Computed values

Calculations on C₁₄H₁₈CuN₄O₁₄ (space group No. 2) with r2SCAN+rVV10 yield a valence-band separation E_v1 − E_v2 within the VBM spin channel of 0.84 eV and an energy separation between the spin-up and spin-down valence-band maxima of 0.48 eV.